Within HSEsol, MgZnAl4O8 (F-43m) is found to have a calculated energy gap of 6.28 eV.

Within HSEsol, a (101)-oriented film of RbInTe₂ (approximately 8 Å thick, with K on the outermost Rb sites) is found to have a calculated energy gap of 2.09 eV.